Calculated properties

Q: What does PBE0-D3(BJ)/SMD//B3LYP-D4 give for the solution-phase hydrolysis, assisted by acetic acid, of the Si-N bond of Si(NH2)3-N(SiH3)2 as a cluster model of silicon nitride (1 M etchant, 3 more waters treated explicitly, associative channel, distinct from the lowest-lying path found) (remark: this method missed its lab check; ωB97M-V's Si-N barriers are far below those from measured etch rates)?
A: The activation free energy at 25 °C (largest rise from the reactants or any earlier minimum) is 60.9 kJ/mol.

Task: estimate the ωB97M-V/C-PCM//B3LYP-D4 result for HCl-mediated Sc–O bond scission in the Sc2O3 model cluster Sc(OH)F(H2O)-OSc(OH)2(H2O) in water (3 more waters included explicitly, 1 mol dm⁻³ etchant with its components already associated, metal first takes up the new ligand) (remark: this method missed its lab check; the metal has fewer neighbors than in many solids, so may react far more easily than its film; the metal may hold too few waters; ωB97M-V's barriers on metals are below measured ones; forms with a further bridge, which can be much lower, were left out).
Answer: activation free energy at 25 °C (largest rise from the reactants or any earlier minimum) 58.1 kJ/mol and decadic logarithm of the Eyring–Polanyi rate per bond in s⁻¹ at 25 °C with the pre-formed etchant complex at 1 mol dm⁻³ 2.6